First-principles data

[r2SCAN on r2SCAN+rVV10 geometries] bare Ir(111) slab, surface Ir atom (bonded to 9 Ir, and to C of the adsorbate; 0.1 Å above the adsorbate-free surface's top heavy atom; one of 2 alike) beside intact adsorbed C2H4, areal coverage of 0.98 per square nanometer: net Bader charge of the iridium atom in the ground state = 0.05 e, Bader charge of Ir with the core hole (hole charge included) = -0.12 e